Crystal; Space group; Case; Theory; Remark; E_form [eV]
PtAu2Zn; I-4m2, No. 119; neutral Pt antisite on the Au site (site 2 of 2), 32-atom cell, from the pure elements; r2SCAN+SOC; doubtful: it includes the strain energy of another functional's geometry; -0.04
Sr6SiSn2; P31m, No. 157; neutral Sr vacancy (11-fold site), 27-atom cell, from the pure elements; GGA-PBEsol; doubtful: a label or description may not fit the structure that was computed; 1.72
Ba3LaSn2O9; P-3m1, No. 164; neutral O vacancy (6-fold site), 30-atom cell, from the pure elements; HSE; doubtful: it includes the strain energy of another functional's geometry; -2.05
WMnPd14; P4/mmm, No. 123; neutral Mn antisite on the Pd site (site 1 of 5), 32-atom cell, from the pure elements; GGA-PBEsol; -; -0.66
MgRh2Si; Cmcm, No. 63; neutral Rh vacancy, 24-atom cell, from the pure elements; r2SCAN+SOC; -; 1.92
zincblende lithium chloride; -; neutral Li vacancy, 54-atom cell, Cl-rich; r²SCAN; -; 1.42
Sc3SiC; Pm-3m, No. 221; neutral C antisite on the Si site, 35-atom cell, from the pure elements; N12; doubtful: it includes the strain energy of another functional's geometry; 4.79
Ti4CSb2P; P-3m1, No. 164; neutral C vacancy, 32-atom cell, from the pure elements; r²SCAN; -; 2.72
CdZn3S4; R3m, No. 160; neutral S vacancy (site 1 of 4), 32-atom cell, from the pure elements; vdW-DF3-opt2; doubtful: it includes the strain energy of another functional's geometry; 3.74
AuAl7; Fm-3m, No. 225; neutral C in an interstitial position, 64-atom cell, Au-rich; HSE; doubtful: it includes the strain energy of another functional's geometry; 1.20
Rb2TeBr4I2; I4/m, No. 87; neutral Te antisite on the I site, 36-atom cell, from the pure elements; DFT-LDA; doubtful: it includes the strain energy of another functional's geometry; 2.31
Pt9CuZn2; P4/mmm, No. 123; neutral Pt vacancy (site 1 of 4), 48-atom cell, from the pure elements; GGA-PBEsol; doubtful; 1.75
AgHgF6; P-1, No. 2; neutral F vacancy (site 2 of 3), 32-atom cell, from the pure elements; DFT-LDA; doubtful: it includes the strain energy of another functional's geometry; 1.44
Co3Ni4Al7; Pm, No. 6; neutral C in an interstitial position, 28-atom cell, from the pure elements; SOGGA; doubtful: it includes the strain energy of another functional's geometry; 2.86
Sr2ScIr4Ge3; P-4m2, No. 115; neutral Ir self-interstitial, 30-atom cell, from the pure elements; HSE; doubtful: it includes the strain energy of another functional's geometry; 1.43
TiVInC; P-3m1, No. 164; neutral vanadium vacancy, 32-atom cell, from the pure elements; GGA-PBEsol; -; 3.34